LAK on r2SCAN geometries gives an O atom (bonded to 1 In and 2 Ga; 3.44 Å from the defect) at interstitial H (charge -1; as a hydroxyl; nearest metals Ga at 2.5 Å, Ga at 2.6 Å, Zn at 2.6 Å, In at 2.7 Å and Ga at 2.8 Å) in a-InGaZnO4 (cooling rate 270 K/ps) (remark: such values missed their lab check; a learned potential made the glass; it may ionize in a larger cell; metals trap two of the electrons, and in HSE06 such forms are almost never as stable as charge +1; includes a lasting rearrangement of the glass) a ¹⁷O C_Q of 4.16 MHz.
HSE06 on r2SCAN geometries predicts that an O atom (bonded to 1 In and 3 Zn; 3.15 Å from the defect) at an O vacancy (charge 0; the missing O was bonded to 1 Ga and 3 Zn; nearest metals Ga at 1.4 Å, Zn at 1.7 Å, Zn at 2.0 Å, Zn at 2.2 Å and In at 2.9 Å) in a-InGaZnO (In:Ga:Zn = 1:1:2) (remark: such values missed their lab check; a learned potential made the glass) has a ¹⁷O C_Q of 2.12 MHz.